crystal; symmetry; functional; remark; E_f [eV per atom]
ordered GaSe0.75S0.25; Pmc21, orthorhombic; r2SCAN+D4; -; -0.71
Fe5Ir; P4/mmm; HSE06; doubtful: it includes the strain energy of another functional's geometry; -0.17
Pd2SbSr; Pnma, orthorhombic; MS-PBEl; doubtful: it includes the strain energy of another functional's geometry; -0.81
ordered Zn0.75Cd0.25SnAs1.5Sb0.5; P1, triclinic; r2SCAN; -; -0.19
V3FePt12; P4/mmm; r2SCAN; -; -0.47
ordered KTa0.5Nb0.5O3; Fm-3m, cubic; r2SCAN; -; -2.89
La4N2Sn3Y2; Imm2, orthorhombic; PBEsol; -; -1.04
CuGeHfSi; P4/nmm, tetragonal; PBEsol; -; -0.52